Cs$_{3}$Bi$_{2}$AsF$_{18}$ (#147) was studied in SCAN (remark: doubtful: it includes the strain energy of another functional's geometry), where its energy of mixing from CsAsF6 and CsBiF6 in the R-3 structure equals 2.349 meV/atom.